First-principles data

1. Eu2SnTiO6 (europium tin titanium oxide) (space group P4/mmm): PBEsol volumetric mass density 7.502 g/cm3, mean NN distance 2.112 Å, a-axis length 3.978 Å, unit-cell edge length c 7.925 Å, Sn-site bond length averaged over the 6 nearest neighbours 2.006 Å
2. Sr2CdWO6 (strontium cadmium tungsten oxide) (space group Imm2): HSE06@PBE theoretical smallest valence-to-conduction band gap at the same k-point 4.920 eV
3. In2BAs3 (space group P3m1), uniaxially strained by +1% along [0001], zero transverse strain: PBE electronic density of states near the Fermi level (within about 0.2 eV) 0.067 states/eV per atom
4. In2Ga2N3As (space group P3m1), at 2 GPa: r²SCAN+D3(BJ) volume change -2.782 %